Task: estimate the r²SCAN result for Ni4B3 (#62).
Answer: bulk modulus 277 GPa

Q: What does r²SCAN give for the (332) surface of Zr2Al (I4/mcm)?
A: The surface energy is 1.85 J/m².